Simulation summary

Task: estimate the r2SCAN result for a (100) slab of Ag3Te (space group I4/mmm) (6.4 Å slab).
Answer: mean distance to the nearest neighbour 2.771 Å, distance between the film's outermost nuclei 5.193 Å and shortest distance between two atoms 2.668 Å

Q: What does PBEsol+DMFT give for a (001) slab of Nb4CrN5 (space group I4/m) (6.5 Å slab)?
A: The calculated band gap is 0.00 eV.

Task: estimate the r2SCAN result for Se(S) in CsYbS2 (space group P63/mmc) (1 of 16 replaced).
Answer: substitution energy 0.25 eV

Q: What does PBEsol give for Vac(Si) (q = 0) (next to 8 Nb and 2 V) in Nb4VSi3 (space group C2/c) (32-site supercell)?
A: The density of states within about 0.4 eV of the Fermi level is 0.675 states/eV per atom.

Task: estimate the HSE06+D3(BJ) result for NbMo3S4Se4 (space group P-6m2).
Answer: density of states within about 0.4 eV of the Fermi level 0.173 states/eV per atom

Q: What does PBEsol give for Rh2Al2Ge (space group P-3m1)?
A: The volume is 15.2 Å³/atom.

Q: What does mBEEF give for P(O) in CoB2SnO6 (space group R-3) (1 of 18 replaced)?
A: The net spin moment of the cell is 10 μB and the largest spin moment on one atom is 2.719 μB.

Q: What does PBEsol give for Rb2K2ZnP2 (space group R3m)?
A: The density is 2.530 g/cm³, the mean distance to the nearest neighbour is 2.856 Å, the lattice constant a is 5.706 Å, the lattice constant c is 26.29 Å, the mean distance from K to its 9 nearest neighbours is 3.641 Å and the mean distance from Rb to its 9 nearest neighbours is 3.639 Å.

Q: What does r2SCAN give for the (010) surface of MgZn2Se2Te (space group Cm) (4.2 Å film)?
A: The ionization energy is 6.08 eV.

Q: What does r2SCAN give for F(O) in a sheet of Pb2CdO2I2 (1 of 10 replaced)?
A: The work function is 2.83 eV.

Q: What does HSE06 give for Cs2SCl4Br2 (space group I4/mmm)?
A: The calculated widest gap near the Fermi level is 2.728 eV and the calculated gap between filled and empty levels is 2.728 eV.

Task: estimate the PET-OMat-S (machine-learned potential) result for FeOsAl4 (space group Pmc21).
Answer: bulk modulus 147 GPa

Q: What does r²SCAN+rVV10 give for a vanadium-on-Cd substitution (site 3 of 3) in ordered Mg0.125Cd0.875Te (space group I-42m) (1 of 14 replaced)?
A: The calculated widest gap near the Fermi level is 0.516 eV and the calculated gap between filled and empty levels is 0.516 eV.

Task: estimate the HSEsol result for a (101) film of Pd4Si (about 9 Å thick, with Pt for the outermost Pd).
Answer: density of states within about 0.2 eV of the Fermi level 0.305 states/eV per atom

Q: What does HISS give for the (110) surface of LiTaIrAl (space group F-43m) (15.1 Å film)?
A: The calculated band gap is 0.00 eV.

Q: What does OFR2 give for BaBi3 (space group Pm-3m) (remark: doubtful)?
A: The density of states within about 0.4 eV of the Fermi level is 0.582 states/eV per atom.

Task: estimate the HSE06 result for a (001) slab of ordered PbS0.5Se0.5 (space group I41/amd) (9.0 Å slab).
Answer: electron affinity 3.46 eV

Task: estimate the optB88-vdW result for V(Ni) (q = 0) (12-fold site) in Ni2Ge (space group P-62m) (27-site supercell).
Answer: density of states within about 0.4 eV of the Fermi level 0.464 states/eV per atom

Task: estimate the MACE-MPA-0 (machine-learned potential) result for a (100) slab of Ca2Ag (space group I4/mmm) (9.2 Å slab).
Answer: surface energy 0.60 J/m2

Q: What does PBEsol give for V(Au) (q = 0) (next to 8 Au, 1 Fe and 4 Ni) in FeNiAu2 (space group P4mm) (32-site supercell)?
A: The density of states within about 0.4 eV of the Fermi level is 0.806 states/eV per atom, the spin polarisation near the Fermi level is -58.17 % and the largest spin moment on one atom is 2.881 μB.

Q: What does HSE06 give for Cs2RuF2I4 (space group I4/mmm)?
A: The calculated band gap is 1.80 eV.

Q: What does HSE06 give for a (110) slab of ordered Mg0.5Hg0.5Se (space group I-42d) (4.2 Å slab)?
A: The mean distance to the nearest neighbour is 2.525 Å, the distance between the film's outermost nuclei is 2.632 Å and the shortest distance between two atoms is 2.502 Å.

Task: estimate the LDA result for a (100) slab of HfRuNiSi2 (space group I-4m2) (5.7 Å slab).
Answer: work function 4.77 eV

Q: What does SG4 give for Pd2In3 (space group P-3m1)?
A: The density of states within about 0.4 eV of the Fermi level is 0.283 states/eV per atom.